First-principles data

We ran ωB97X-D3(BJ) on gaseous HfCl2(OEt) (name: dichloro(ethoxo)hafnium) and found that its E_ZPE is 1.977 eV. We ran BEEF-vdW on rev-vdW-DF2 geometries on an ordered monolayer of the thiol C12H26S (R-SH → RS* + H*, R = dodecyl, H* on a surface anion) on bare anatase TiO₂(101) slab (grafting density 5.17 molecules/nm², 2 per simulation cell) (remark: not checked against measurements; protons moved, so the layer isn't quite the equation's product) and found that its energy of reaction per attached molecule starting from the unfunctionalised substrate and the gas (negative if downhill) is -0.95 eV. We ran r2SCAN on a Zn atom (bonded to 4 O; 2.11 Å from the defect) at an O vacancy (charge +2; the missing O was bonded to 4 Zn; nearest metals Zn at 2.1 Å, Zn at 2.3 Å, Zn at 2.3 Å, Zn at 2.4 Å and Zn at 2.9 Å) in Ga-Zn-O in the amorphous phase (Ga:Zn at. ratio 1:5) (remark: not checked against measurements; a learned potential made the glass; without the cell's charged background, about 0.2 eV higher per unit of positive charge; with the core hole its sign may differ) and found that its initial-state ΔBE(Zn 1s) vs. the Zn mean in the defect-free film is 0.80 eV and its defect-induced initial-state shift in the Zn 1s binding energy of the same atom is 0.53 eV. When SiMe3(NMe2) adsorbed on amorphous SiO2 with 4.1 OH per nm² (undissociated, 0.69 molecules/nm²) is calculated with RPA+rSE@PBEsol//r2SCAN+rVV10 (remark: not checked against measurements; one small patch, and a learned potential made the glass; the surface is metastable, as it has a lower form), the electronic adsorption energy ΔE_ads, exothermic negative is -1.01 eV. We ran RPBE on a substitutional Sb dopant (SbIr) in fcc Ir [Fm-3m] (remark: the same calculation in PBEsol missed its lab check) and found that its Ω_rel is 5.5 Å^3, its dE_f/dε for biaxial strain in the (111) plane, tension positive is -170 meV/% and its ∂E_form/∂ε for [100] uniaxial loading with free lateral relaxation, tensile strain positive is -51 meV/%. When gaseous Ru(OH)⁻ (quintet, anion of: hydroxoruthenium) is calculated with B2GP-PLYP-D3(BJ)//ωB97X-D3(BJ) (remark: the triplet is spin-contaminated, so the true gap may differ much; a ground state's spin is unsure), the electronic energy of the triplet state with respect to the quintet state is 0.29 eV. When the gas-phase dissociative ionization e⁻ + (SiMeCl2)2 → SiMeCl2⁺ + SiMeCl2 + 2 e⁻ (parent molecule: 1,1,2,2-tetrachloro-1,2-dimethyldisilane) is calculated with B2GP-PLYP-D3(BJ)//ωB97X-D3(BJ) (remark: not checked against measurements), the thermochemical threshold Eth(0 K) is 10.60 eV. When the aqueous reaction SiF4 + NH3 → HF + SiF3(NH2) (undissociated molecules at 1 mol/L in pure water, no explicit solvent) is calculated with PBE0-D3(BJ)/SMD//B3LYP-D4 (remark: checked against only a few measurements; the continuum hydrates HF too weakly), the free-energy change ΔG from reactants to products at 25 °C is 40.0 kJ mol⁻¹. When the etch step H2O2(g) → H2O (near the surface, with no covalent bond to it) + O (on the site's own Si and its neighbour Si), with the surface's Si-Si parted (the first reaction of H2O2 near the Si-O back bond of (*O)(*Si)(*SiH)SiH; O inserted in one of its back bonds) on Si(100)-(2×1):H with one H per dimer atom (lateral cell size: 1.18 nm²) is calculated with transition-state theory on HSE06-D3(BJ)//r2SCAN+rVV10 (remark: r2SCAN+rVV10 missed its lab check on barriers; another bond may react more easily), the decadic logarithm of the barrier-crossing frequency per vacant site in s⁻¹ from the gas at 1 Torr and 25 °C is -8.1, the decadic logarithm of the barrier-crossing frequency per vacant site in s⁻¹ from the gas at 1 Torr and 250 °C is -3.6, the decadic logarithm of the barrier-crossing frequency per vacant site in s⁻¹ from the gas at 1 Torr and 600 °C is -1.0, the base-10 logarithm of the first-order rate constant in s⁻¹ for reaction of the adsorbed reactant at 25 °C is -2.1, the base-10 logarithm of the first-order rate constant in s⁻¹ for reaction of the adsorbed reactant at 250 °C is 4.1 and the base-10 logarithm of the first-order rate constant in s⁻¹ for reaction of the adsorbed reactant at 600 °C is 7.5. When a Zn atom (bonded to 4 O; 3.74 Å from the defect) at interstitial H (charge -1; as a hydroxyl; nearest metals Ga at 2.3 Å, Zn at 2.4 Å, Zn at 2.7 Å, Ga at 2.8 Å and In at 2.9 Å) in low-density amorphous InGaZnO₄ (5.53 g/cm³) is calculated with LAK on r2SCAN geometries (remark: such values missed their lab check; a learned potential made the glass; metals trap two of the electrons, and in HSE06 such forms are almost never as stable as charge +1), the C_Q(⁶⁷Zn) is 24.0 MHz. We ran r2SCAN on an O atom (bonded to 1 Ga and 3 Zn; 3.98 Å from the defect) at interstitial H (charge -1; as a hydroxyl; nearest metals Zn at 2.4 Å, Ga at 2.4 Å, Zn at 2.4 Å, Zn at 2.7 Å and Zn at 2.7 Å) in amorphous Ga-Zn oxide (Ga:Zn = 1:2) (remark: not checked against measurements; a learned potential made the glass; metals trap two of the electrons, and in HSE06 such forms are almost never as stable as charge +1; without the cell's charged background, about 0.2 eV higher per unit of positive charge; with the core hole its sign may differ) and found that its initial-state ΔBE(O 1s) vs. the O mean in the defect-free film is 0.00 eV and its defect-induced initial-state shift in the O 1s binding energy of the same atom is -0.67 eV. When dissociative electron attachment to gas-phase As(NH₂)₃ forming NH₂⁻ and As(NH₂)₂ is calculated with ωB97M-V//ωB97X-D3(BJ) (remark: not checked against measurements), the thermochemical threshold Eth(0 K) is 2.32 eV. When Sr replacing Ga (SrGa) in wurtzite GaN (μ_tot(q = 0) = 1 μB, μ_tot(q = -1) = 0 μB) is calculated with DD-r2SCAN (remark: such barriers missed their lab check, and real ones can be far lower), the classical electron-capture energy barrier from the crossing of the configuration-coordinate curves, initial charge 0 is 1.38 eV, the Marcus activation energy for electron capture by the defect in charge state 0 is 1.51 eV and the Marcus barrier for hole capture in charge state -1 is 0.06 eV. When CH₃NC* on Si-terminated TiSi₂(021) (C49 phase, cell with a < c < b) is calculated with rev-vdW-DF2, the d_min(C–Si), adsorbate C to surface Si is 1.91 Å, the d_min(C–Ti), adsorbate C to surface Ti is 2.15 Å, the d_min(N–Si), adsorbate N to surface Si is 1.89 Å, the d_min(N–Ti), adsorbate N to surface Ti is 2.19 Å, the d_max(C-N) within the adsorbate is 1.48 Å and the d(C–H) in the adsorbate is 1.10 Å. When a Zn atom (neighbours O at 1.89, 1.95 and 2.01 Å; nearest metal Ga at 2.62 Å; 2.51 Å from the defect) at an O vacancy holding one H (charge 0; as H on metal; the missing O was bonded to 2 Ga and 1 Zn; nearest metals Ga at 1.6 Å, Ga at 1.9 Å, Zn at 2.5 Å, Zn at 3.0 Å and Zn at 3.3 Å) in amorphous Ga-Zn oxide (Ga:Zn = 1:1) is calculated with r2SCAN (remark: a learned potential made the glass; this form is never the stable one in HSE06), the s contribution to the local spin moment in the PAW sphere is 0.025 electrons, the p-projected spin density integrated over the atomic PAW sphere is 0.049 electrons and the d-orbital spin population in the atom's PAW sphere is 0.023 electrons. We ran transition-state theory on RPBE with PBEsol's prefactor on one adsorbed Rh atom at an A-type step (square microfacet) of Rh(111) with an alternating Rh–Al step edge (remark: the same calculation in r2SCAN+rVV10 missed its lab check on barriers; the added element's arrangement is assumed; the prefactor is assumed, and may be tenfold off) and found that its frequency per pathway of exchange descent at the step edge at 25 °C is 2.9e+06 s⁻¹, its frequency per pathway of exchange descent at the step edge at 100 °C is 4.3e+07 s⁻¹, its frequency per pathway of exchange descent at the step edge at 250 °C is 9.4e+08 s⁻¹ and its frequency per pathway of exchange descent at the step edge at 400 °C is 5.2e+09 s⁻¹. We ran r2SCAN + a Boltzmann size-effect model on RhTe [P63/mmc] (averaged over orientations, single crystal with fully diffuse surfaces) (remark: not checked against measurements; its bulk resistivity comes from a calculation that missed its lab check) and found that its thin-film resistivity at 295 K and 5 nm thickness is 36.2 μΩ-cm, its thin-film resistivity at 295 K and 10 nm thickness is 30.6 μΩ-cm, its thin-film resistivity at 295 K and 20 nm thickness is 27.8 μΩ-cm and its thin-film resistivity at 295 K and 50 nm thickness is 26.3 μΩ-cm. When the band of the rock of NH2 bonded to Si (mixed with the bend of NH bonded to two Si; 7 modes per cell) at the reacting site before the step N-MoF5* + N2H4 → N-MoF4(NHNH2)* + HF (earlier: MoF6 binds at N-H and loses F as HF; one surface proton had also moved) on β-Si₃N₄(0001) with NH₂ and NH coverages of 6.0 and 6.0 nm⁻² (slab model with a cell area of 1.5 nm²) is calculated with r2SCAN+rVV10 (remark: not checked against measurements; less sure, as it couples to atoms that were held), the IR intensity per cell with the field normal to the surface is 3.9 km/mol. We ran harmonic transition-state theory on optB88-vdW//rev-vdW-DF2 on the reaction Ti(N(CH3)2)(Cp)* → Ti(N(CH3)2)* + (Cp)* on Al-terminated Al3Ti(110) (remark: the same calculation in rev-vdW-DF2 missed its lab check on barriers; the program warned about an electronic state) and found that its log10 of the forward rate constant in s⁻¹ at 200 °C is -9.3, its log10 of the forward rate constant in s⁻¹ at 300 °C is -5.3, its log10 of the forward rate constant in s⁻¹ at 400 °C is -2.4 and its log10 kb (s⁻¹ per site, unit coverages) at 300 °C is 6.7. We ran HSE06 on N replacing C (NC) in 4H-SiC (4H host, defect with net charge +1 on the hexagonal carbon lattice site) and found that its radial distance R of the 4 nearest Si atoms from N is 1.90 Å and its N–Si stretching force constant for the 4 nearest Si neighbors is 4.3 eV/Å². We ran r2SCAN+rVV10 on the band of the bend of OH bonded to two Al (the 3rd highest in wavenumber of 3 such; one mode per cell) at the reacting site before the step O-H* + SiMe2(NMe2)2 → O-SiMe2(NMe2)* + HNMe2 on hydroxylated α-Al₂O₃(0001) (15.3 bridging OH/nm²) (slab model with a cell area of 1.4 nm²) (remark: such values missed their lab check in r2SCAN+rVV10; less sure, as it couples to atoms that were held) and found that its harmonic frequency is 764 cm^-1 and its harmonic frequency with H replaced by D is 607 cm^-1. When Th segregant at the O-terminated Ir(111)/SiO₂(0001) coincidence interface (SiO₂ as α-quartz) (solute coverage 1 atom per 0.83 nm², 13:4 coincidence cell, 13.9° rotation, SiO₂ strained -0.4% and -0.4%) is calculated with PBEsol (remark: the same calculation in r2SCAN missed its lab check; an idealized interface, with no sites tried inside the SiO2; the partner has distorted; the fracture surfaces are metastable; the bare oxygen-rich face may have a lower form), the Rice-Wang strengthening energy per solute atom (positive = strengthening, negative = embrittling), solute remaining on the Ir surface is 3.08 eV. We ran HSE06 on r2SCAN+rVV10 geometries on yttrium-doped AlN, hexagonal BN-like polymorph with planarity enforced, 8.33% cation-site doping (zero external stress, random alloy modelled by one Al₄₄Y₄N₄₈ SQS) (remark: not checked against measurements) and found that its energy relative to the wurtzite phase is 211.8 meV per formula unit. When an O atom (bonded to 1 In and 2 Zn at 1.95 to 2.05 Å) in In-Zn-O in the amorphous phase (In:Zn at. ratio 1:2) (no defects, quench #2) is calculated with LAK on r2SCAN geometries (remark: such values missed their lab check; a learned potential made the glass), the ¹⁷O quadrupolar coupling constant C_Q is 2.20 MHz.